Simulation summary

DFT (r2SCAN) run on Sr₅MgS₆ (C2/m, monoclinic), -1.2% uniaxial strain along [010] finished: frequency of the lowest Γ-point optical mode (negative values denote imaginary frequencies) = 93.71 cm^-1
DFT-PBEsol run on Ag3Zn5 (Cmmm) finished: frequency of the lowest Γ-point optical mode (negative values denote imaginary frequencies) = 47.51 cm^-1, electron-phonon coupling parameter = 0.397, mean free path of electrons at room temperature = 16.36 nm